First-principles data

1. Si₃C₅, 2D form: GGA-PBEsol (remark: doubtful) ionization energy 4.97 eV
2. In4P2AsBi (R3m): r²SCAN volume 29.3 Å³ per atom